Computed values

- interstitial O in amorphous In-Ga-Zn oxide (In:Ga:Zn = 2:1:2), at a site where it rests at charge 0 as a peroxide ion, with O bonded to Ga at 2.12 Å, In at 2.23 Å, and O bonded to Ga at 1.94 Å, Zn at 1.97 Å: HSE06 (relaxed in HSE06) (remark: a learned potential made the glass; not checked against measurements, and a related check on crystals missed; one site in one model; the glass itself moved as HSE06 relaxed it) transition level below conduction band (0/-1) 0.29 eV, transition level below conduction band (-1/-2) 1.12 eV, transition level above valence band (0/-2) 1.72 eV, transition level above valence band (0/-1) 2.14 eV, transition level above valence band (-1/-2) 1.31 eV